Computed values

amorphous RuO2 film on Ru(0001) bearing 3.8 OH/nm² (model of the native oxide on Ru), reaction O-H* + RuCp2 → O-Ru(C5H5)* + CpH (RuCp2 = bis(cyclopentadienyl)ruthenium), 1.57 nm² cell by r²SCAN+rVV10 (remark: one patch of a glass that a learned potential made) → d_TS(H–C) of the bond formed in the reaction 1.34 Å, d_TS(Ru–O) of the bond formed in the reaction 2.06 Å, d_TS(O–H) of the bond cleaved in the reaction 1.26 Å, Ru-C interatomic distance at the TS geometry (min. of 5 bonds broken in the reaction) 2.18 Å, longest of the 5 scissile Ru–C bond lengths in the TS geometry 2.97 Å, lower bound on the imaginary frequency along the reaction coordinate at the transition state 1231 cm^-1
bare W(110), reaction C8H20NSi* + H2 → SiMe2(nBu)(NMe2) + H* at a full inhibitor layer of butyl(dimethylamino)dimethylsilane (bound by SiMe2(nBu)(NMe2) → SiC8H20N* + ½ H2; 2.0 per nm²), 1.48 nm² cell by r²SCAN+rVV10 → d_TS(H–C) of the bond formed in the reaction 1.35 Å, H-H separation in the transition state, bond broken in the reaction 2.50 Å, C-W interatomic distance at the TS geometry (min. of 3 bonds broken in the reaction) 2.47 Å, longest of the 3 scissile C–W bond lengths in the TS geometry 3.64 Å, d_TS(N–W) of the bond cleaved in the reaction 2.41 Å, lower bound on the imaginary frequency along the reaction coordinate at the transition state 862 cm^-1
product state of Mo(cht)(CO)3 → Mo(cht)(CO)2* + CO on amorphous Ta2O5 with 4.7 OH per nm², reaction Mo(cht)(CO)2* + H2 → MoH(CO)2(cht·H)* (with further changes of bonds), 1.27 nm² cell by r²SCAN+rVV10 (remark: one patch of a glass that a learned potential made; other bonds change too; the slab has a lower form) → d_TS(H–C) of the bond formed in the reaction 1.58 Å, d_TS(Mo–H) of the bond formed in the reaction 1.76 Å, H-H separation in the transition state, bond broken in the reaction 1.08 Å, lower bound on the imaginary frequency along the reaction coordinate at the transition state 1010 cm^-1